First-principles data

An In atom (bonded to 6 O; 3.73 Å from the defect) at an O vacancy holding one H (charge +1; as H on metal; the missing O was bonded to 4 In; nearest metals In at 2.1 Å, In at 2.2 Å, In at 2.3 Å, In at 2.6 Å and In at 3.5 Å) in amorphous phase of In-Ga-Zn-O with 10:1:1 cation stoichiometry was studied in LAK on r²SCAN geometries (remark: such values missed their lab check, which had only other elements; a learned potential made the glass), where its indium-115 quadrupolar coupling C_Q equals 152 MHz.

Within HSE06 on r²SCAN geometries, an In atom (bonded to 4 O; to 5 O without the defect; 2.44 Å from the defect) at an O vacancy holding two H (charge 0; as two H on metals; the missing O was bonded to 2 In and 1 Ga; nearest metals Ga at 1.8 Å, In at 2.3 Å, In at 2.4 Å, Ga at 3.2 Å and Ga at 3.4 Å) in amorphous InGaZnO4 of low density (5.24 g/cm³) (remark: such values missed their lab check, which had only other elements; a learned potential made the glass) is found to have an indium-115 quadrupolar coupling C_Q of 342 MHz.